DFT results

[vdW-DF-cx] Sn3SbBi3 in P-1 (remark: doubtful: it includes the strain energy of another functional's geometry): energy of formation = 0.01 eV per atom
[N12] V3W2Mo3 in Immm (remark: doubtful: it includes the strain energy of another functional's geometry): energy of formation = -0.09 eV per atom
[LDA] LaRhAsF in P4/nmm (remark: doubtful: it includes the strain energy of another functional's geometry): energy of formation = -2.13 eV per atom
[LDA] Cd5Zn2Se7 in R3m (remark: doubtful: it includes the strain energy of another functional's geometry): energy of formation = -0.54 eV per atom
[r²SCAN+SOC] InB4N4P in R3m: energy of formation = -0.22 eV per atom
[HSE] Sr4Cu4Bi3Sb in Imm2: energy of formation = -0.73 eV per atom
[PET-MAD-S 1.6 (machine-learned potential)] Cs3H2F in I4/mmm: energy of formation = -1.11 eV per atom
[GGA-PBEsol] VIr2 in I41/amd: energy of formation = -0.48 eV per atom